compound  case  method  remark  one-third of the trace of the ¹⁷O hyperfine tensor [MHz]  smallest-magnitude principal value of the ¹⁷O hyperfine tensor [MHz]  ¹⁷O hyperfine principal value (intermediate in magnitude) [MHz]  ¹⁷O hyperfine principal value (largest in magnitude) [MHz]
a-InGaZnO4 cooled at a rate of 270 × 10¹² K/s  O atom (neighbours Ga at 1.87 Å (which has 4 O), Zn at 2.07 Å (4 O), In at 2.15 Å (5 O), In at 2.29 Å (5 O); 4.48 Å from the defect) at an O vacancy holding one H (charge 0; as H on metal; the missing O was bonded to 2 In and 1 Zn; nearest metals In at 1.8 Å, In at 2.0 Å, In at 2.6 Å, Ga at 3.2 Å and Ga at 3.3 Å)  r²SCAN  not checked against measurements; a learned potential made the glass; this form is never the stable one in HSE06  -41.5  -31.1  -31.2  -62.1